Calculations on an In atom (neighbours O at 2.10, 2.11, 2.13, 2.15, 2.26 and 2.56 Å; nearest metal In at 3.08 Å) in a-InGaZnO4 obtained at a quenching rate of 270 K ps⁻¹ (defect-free, quenched sample 1) with r²SCAN ΔSCF (remark: not checked against measurements; a learned potential made the glass) yield a ΔBE(In 3d) relative to the In mean in the defect-free film of -0.25 eV.